Calculated properties

| compound | symmetry | functional | result |
|---|---|---|---|
| Be1 H7 K1 Os1 | P4_122, #91 | DFT (r2SCAN) | theoretical density 3.69 g/cm3; formation energy with respect to competing phases -67 meV per atom; E_coh 3.16 eV/atom |
| Co2 Li1 O4 | C2/c, #15 | r2SCAN+U | theoretical density 4.96 g/cm3; formation energy with respect to competing phases 7 meV per atom |
| 2H delafossite AgAlO2 | - | DFT (r2SCAN) | theoretical density 6.29 g/cm3; formation energy with respect to competing phases -59 meV per atom; E_coh 5.22 eV/atom |
| Fe1 Li2 O12 P4 | Pc, #7 | r2SCAN+U | theoretical density 2.83 g/cm3; formation energy with respect to competing phases 8 meV per atom |